{"compound": "RhMg2Ca8", "space_group": "C2/m", "system": "(001) slab, 6.7 Å thick film", "method": "HSE06", "remark": "doubtful: it includes the strain energy of another functional's geometry", "γ_surf [J/m2]": 0.50}
{"compound": "Pd3Ir", "space_group": "I4/mmm", "system": "(100) slab, 7.8 Å thick film", "method": "PET-MAD-S 1.6 (machine-learned potential)", "γ_surf [J/m2]": 2.00}
{"compound": "TaNbCrFe", "space_group": "P4mm", "system": "(110) surface, 4.3 Å film", "method": "r2SCAN", "γ_surf [J/m2]": 2.49}
{"compound": "BiAu", "space_group": "Fm-3m", "system": "(110) slab, 10.3 Å thick film", "method": "SevenNet-l3i5 (machine-learned potential)", "γ_surf [J/m2]": 0.54}
{"compound": "CaIrO3-type magnesium metagermanate", "system": "(110) slab, 8.1 Å thick film", "method": "HISS+SOC", "remark": "doubtful: it includes the strain energy of another functional's geometry", "γ_surf [J/m2]": 1.60}
{"compound": "Al2In3Sb5", "space_group": "R3m", "system": "(11-20) slab, 9.0 Å thick film", "method": "r2SCAN", "γ_surf [J/m2]": 0.48}
{"compound": "Au2MgSrGe2", "space_group": "P-3m1", "system": "(11-20) slab, 4.4 Å thick film", "method": "PBEsol", "γ_surf [J/m2]": 0.89}
{"compound": "ScNbO4 (scandium orthoniobate)", "space_group": "C2/c", "system": "(010) slab, 15.7 Å thick film", "method": "r2SCAN", "remark": "doubtful: the cells may differ in a second way, such as a distortion that only some of them made, so their differences needn't come from the stated change", "γ_surf [J/m2]": 1.20}
{"compound": "AlZn2Sc2", "space_group": "P4/mbm", "system": "(100) slab, 10.1 Å thick film", "method": "r2SCAN", "γ_surf [J/m2]": 1.54}
{"compound": "PdTi2N", "space_group": "P6_3/mmc", "system": "(11-20) slab, 5.9 Å thick film", "method": "PBEsol", "γ_surf [J/m2]": 2.32}
{"compound": "SrMg2Ag4", "space_group": "I4/mmm", "system": "(100) surface, 7.2 Å film", "method": "PET-OMAD-S (machine-learned potential)", "γ_surf [J/m2]": 0.97}
{"compound": "Cu2ZnO3", "space_group": "Pmmn", "system": "(100) surface, 3.9 Å film", "method": "vdW-DF3-opt2", "remark": "doubtful: it includes the strain energy of another functional's geometry", "γ_surf [J/m2]": 1.06}
{"compound": "Ag5SrSe4", "space_group": "Immm", "system": "(100) slab, 8.4 Å thick film", "method": "LDA", "remark": "doubtful: it includes the strain energy of another functional's geometry", "γ_surf [J/m2]": 0.56}
{"compound": "ZnHg2Te3", "space_group": "Cc", "system": "(010) slab, 13.5 Å thick film", "method": "HSE06", "γ_surf [J/m2]": 0.19}
{"compound": "RhRu4", "space_group": "P-3m1", "system": "(10-10) slab, 9.3 Å thick film", "method": "HSE06", "remark": "doubtful: it includes the strain energy of another functional's geometry", "γ_surf [J/m2]": 3.15}
{"compound": "ScTe", "space_group": "P4/nmm", "system": "(110) surface, 5.6 Å film", "method": "HSE06", "remark": "doubtful: it includes the strain energy of another functional's geometry", "γ_surf [J/m2]": 0.28}
{"compound": "CuMgP", "space_group": "F-43m", "system": "(110) slab, 8.2 Å thick film", "method": "HSE06", "γ_surf [J/m2]": 0.77}
{"compound": "FeCaPN", "space_group": "P4/nmm", "system": "(100) slab, 7.3 Å thick film", "method": "r2SCAN", "remark": "doubtful", "γ_surf [J/m2]": 1.64}
{"compound": "PtRuP", "space_group": "F-43m", "system": "(110) slab, 15.7 Å thick film", "method": "PBEsol", "γ_surf [J/m2]": 1.99}
{"compound": "La2Rh2Au", "space_group": "Cmmm", "system": "(110) surface, 7.6 Å film", "method": "HISS", "remark": "doubtful: it includes the strain energy of another functional's geometry", "γ_surf [J/m2]": 1.16}
{"compound": "Al8RhIr2", "space_group": "Immm", "system": "(001) slab, 17.1 Å thick film", "method": "PBEsol", "γ_surf [J/m2]": 1.85}
{"compound": "Fe4Co", "space_group": "Fmmm", "system": "(010) surface, 7.9 Å film", "method": "BEEF-vdW", "remark": "doubtful: it includes the strain energy of another functional's geometry", "γ_surf [J/m2]": 2.40}
{"compound": "AlFe6Si5", "space_group": "Immm", "system": "(001) slab, 5.8 Å thick film", "method": "PET-OMat-S (machine-learned potential)", "γ_surf [J/m2]": 1.90}
{"compound": "ZnFe8", "space_group": "I4/mmm", "system": "(110) slab, 11.9 Å thick film", "method": "HSE06", "remark": "doubtful: it includes the strain energy of another functional's geometry", "γ_surf [J/m2]": 2.19}